{"compound": "ordered Hf₀.₇₅Zr₀.₂₅N", "space_group": "Pm3̄m", "method": "DFT-r2SCAN", "second-order elastic constant C11 [GPa]": 599, "second-order elastic constant C12 [GPa]": 118, "second-order elastic constant C44 [GPa]": 127}
{"compound": "FeCo₇", "space_group": "Pmmm", "method": "DFT-r2SCAN", "second-order elastic constant C11 [GPa]": 372, "second-order elastic constant C12 [GPa]": 183, "second-order elastic constant C13 [GPa]": 71.3, "second-order elastic constant C22 [GPa]": 263, "second-order elastic constant C23 [GPa]": 176, "second-order elastic constant C33 [GPa]": 372}
{"compound": "Mg₂B", "space_group": "R3m", "method": "DFT-r2SCAN", "second-order elastic constant C11 [GPa]": 189, "second-order elastic constant C12 [GPa]": 35.7, "second-order elastic constant C13 [GPa]": 18.2, "second-order elastic constant C33 [GPa]": 114, "second-order elastic constant C44 [GPa]": 19.7, "second-order elastic constant C14 [GPa]": 3.8}
{"compound": "Zn₂HfO₄", "space_group": "C2/m", "method": "DFT-r2SCAN", "second-order elastic constant C44 [GPa]": 65.0, "second-order elastic constant C55 [GPa]": 67.1, "second-order elastic constant C66 [GPa]": 38.7, "second-order elastic constant C15 [GPa]": -62.5, "second-order elastic constant C25 [GPa]": -37.8, "second-order elastic constant C35 [GPa]": -46.7}
{"compound": "Ca₄Co₂NiC₅", "space_group": "C2/m", "method": "DFT-r2SCAN", "second-order elastic constant C44 [GPa]": 36.9, "second-order elastic constant C55 [GPa]": 76.9, "second-order elastic constant C66 [GPa]": 19.1, "second-order elastic constant C15 [GPa]": -20.6, "second-order elastic constant C25 [GPa]": 7.5, "second-order elastic constant C35 [GPa]": -22.0}
{"compound": "V₆MoGe₂", "space_group": "C2/m", "method": "DFT-r2SCAN", "second-order elastic constant C46 [GPa]": -0.7}
{"compound": "SrRhGe", "space_group": "P4/nmm", "method": "r²SCAN+rVV10", "second-order elastic constant C11 [GPa]": 125, "second-order elastic constant C12 [GPa]": 44.5, "second-order elastic constant C13 [GPa]": 20.6, "second-order elastic constant C33 [GPa]": 23.6, "second-order elastic constant C44 [GPa]": 24.3, "second-order elastic constant C66 [GPa]": 67.4}
{"compound": "HgAsP", "space_group": "P1", "method": "DFT-r2SCAN", "second-order elastic constant C44 [GPa]": 15.5, "second-order elastic constant C55 [GPa]": 22.5, "second-order elastic constant C66 [GPa]": 24.3, "second-order elastic constant C14 [GPa]": 1.0, "second-order elastic constant C15 [GPa]": -4.7, "second-order elastic constant C16 [GPa]": 1.0}
{"compound": "C6H16Ag2Br4N2", "space_group": "P21/c", "method": "r²SCAN+rVV10", "second-order elastic constant C46 [GPa]": -0.6}
{"compound": "SrY₂Ni₄Ga₂", "space_group": "C2/m", "method": "DFT-r2SCAN", "second-order elastic constant C44 [GPa]": 54.4, "second-order elastic constant C55 [GPa]": 31.5, "second-order elastic constant C66 [GPa]": 26.6, "second-order elastic constant C15 [GPa]": -11.2, "second-order elastic constant C25 [GPa]": 9.2, "second-order elastic constant C35 [GPa]": 12.1}
{"compound": "Sc₂Zn₂In", "space_group": "Cmmm", "method": "DFT-r2SCAN", "second-order elastic constant C11 [GPa]": 151, "second-order elastic constant C12 [GPa]": 51.4, "second-order elastic constant C13 [GPa]": 59.7, "second-order elastic constant C22 [GPa]": 151, "second-order elastic constant C23 [GPa]": 51.9, "second-order elastic constant C33 [GPa]": 103}
{"compound": "B2 CaCd", "method": "DFT-r2SCAN", "second-order elastic constant C11 [GPa]": 47.9, "second-order elastic constant C12 [GPa]": 28.2, "second-order elastic constant C44 [GPa]": 32.1}
{"compound": "NiPt₅Se₁₂", "space_group": "C2/m", "method": "r²SCAN+rVV10", "second-order elastic constant C11 [GPa]": 157, "second-order elastic constant C12 [GPa]": 55.2, "second-order elastic constant C13 [GPa]": 22.6, "second-order elastic constant C22 [GPa]": 158, "second-order elastic constant C23 [GPa]": 23.6, "second-order elastic constant C33 [GPa]": 29.8}
{"compound": "Sr₃Al₂TaO₉", "space_group": "P3̄m1", "method": "DFT-r2SCAN", "second-order elastic constant C11 [GPa]": 330, "second-order elastic constant C12 [GPa]": 111, "second-order elastic constant C13 [GPa]": 98.4, "second-order elastic constant C33 [GPa]": 343, "second-order elastic constant C44 [GPa]": 104, "second-order elastic constant C14 [GPa]": 13.9}
{"compound": "Ca₆Al₃Si₈N₁₈", "space_group": "P1", "method": "DFT-r2SCAN", "second-order elastic constant C24 [GPa]": -6.7, "second-order elastic constant C25 [GPa]": -6.4, "second-order elastic constant C26 [GPa]": -7.5, "second-order elastic constant C34 [GPa]": -1.8, "second-order elastic constant C35 [GPa]": 6.1, "second-order elastic constant C36 [GPa]": -4.2}
{"compound": "SnH₆C₂OSF₂", "space_group": "P1̄", "method": "r²SCAN+rVV10", "second-order elastic constant C45 [GPa]": 0.2, "second-order elastic constant C46 [GPa]": 1.4, "second-order elastic constant C56 [GPa]": -1.5}
{"compound": "MnScF7", "space_group": "P21", "method": "r²SCAN+U", "second-order elastic constant C44 [GPa]": 46.5, "second-order elastic constant C55 [GPa]": 17.7, "second-order elastic constant C66 [GPa]": 91.5, "second-order elastic constant C15 [GPa]": 8.6, "second-order elastic constant C25 [GPa]": 1.8, "second-order elastic constant C35 [GPa]": 11.6}
{"compound": "BaTaV₂O₈", "space_group": "P1", "method": "r²SCAN+U", "second-order elastic constant C24 [GPa]": 13.6, "second-order elastic constant C25 [GPa]": 3.6, "second-order elastic constant C26 [GPa]": -6.0, "second-order elastic constant C34 [GPa]": 2.5, "second-order elastic constant C35 [GPa]": 1.3, "second-order elastic constant C36 [GPa]": -1.6}
{"compound": "ScTi₂PtN", "space_group": "I4/mcm", "method": "DFT-r2SCAN", "second-order elastic constant C11 [GPa]": 329, "second-order elastic constant C12 [GPa]": 109, "second-order elastic constant C13 [GPa]": 129, "second-order elastic constant C33 [GPa]": 308, "second-order elastic constant C44 [GPa]": 96.7, "second-order elastic constant C66 [GPa]": 109}
{"compound": "Ba₄Ag₂Au", "space_group": "C2/m", "method": "DFT-r2SCAN", "second-order elastic constant C44 [GPa]": 14.3, "second-order elastic constant C55 [GPa]": 12.1, "second-order elastic constant C66 [GPa]": 10.1, "second-order elastic constant C15 [GPa]": -3.1, "second-order elastic constant C25 [GPa]": 2.0, "second-order elastic constant C35 [GPa]": -0.7}
{"compound": "CaCu5-type SrCu₅", "method": "DFT-r2SCAN", "second-order elastic constant C11 [GPa]": 122, "second-order elastic constant C12 [GPa]": 67.1, "second-order elastic constant C13 [GPa]": 74.1, "second-order elastic constant C33 [GPa]": 167, "second-order elastic constant C44 [GPa]": 40.0}
{"compound": "Sc₂Hf₂C₃", "space_group": "C2/m", "method": "DFT-r2SCAN", "second-order elastic constant C44 [GPa]": 112, "second-order elastic constant C55 [GPa]": 101, "second-order elastic constant C66 [GPa]": 128, "second-order elastic constant C15 [GPa]": -1.9, "second-order elastic constant C25 [GPa]": -3.0, "second-order elastic constant C35 [GPa]": -7.0}
{"compound": "MgVO₃", "space_group": "Pnma", "method": "r²SCAN+U", "second-order elastic constant C11 [GPa]": 429, "second-order elastic constant C12 [GPa]": 111, "second-order elastic constant C13 [GPa]": 162, "second-order elastic constant C22 [GPa]": 361, "second-order elastic constant C23 [GPa]": 80.9, "second-order elastic constant C33 [GPa]": 318}
{"compound": "BaZnIn₃", "space_group": "I4mm", "method": "DFT-r2SCAN", "second-order elastic constant C11 [GPa]": 70.2, "second-order elastic constant C12 [GPa]": 19.6, "second-order elastic constant C13 [GPa]": 36.4, "second-order elastic constant C33 [GPa]": 71.2, "second-order elastic constant C44 [GPa]": 32.3, "second-order elastic constant C66 [GPa]": 27.5}